First-principles data

PBEsol ΔSCF on r²SCAN+rVV10 geometries predicts that a surface Ru atom (bonded to 9 Ru, and to C of the adsorbate; 0.1 Å above the adsorbate-free surface's top heavy atom) beside intact adsorbed CO on bare Ru(0001) slab (coverage 0.99 × 10¹⁴ cm⁻²) has a BE(Ru 3d5/2) relative to the Fermi edge with single-line experimental calibration of 279.88 eV and a Ru 3d5/2 chemical shift referenced to the substrate's own Ru 3d5/2 line of -0.12 eV.

PBEsol ΔSCF on r²SCAN+rVV10 geometries predicts that a surface Ru atom (bonded to H, 6 Al and 4 Ru, and to Ge of the adsorbate; 0.1 Å above the adsorbate-free surface's top heavy atom; one of 2 alike) beside reacted GeH4 (split into GeH2 (on Ru) and 2 × H (on Ru)) on clean RuAl(110) (coverage 1.00 × 10¹⁴ cm⁻²) (remark: its lab check passed, but had no case like this; its calibration, in a metal, may not carry over; other products may be lower) has a BE(Ru 3d5/2) relative to the Fermi edge with single-line experimental calibration of 278.88 eV.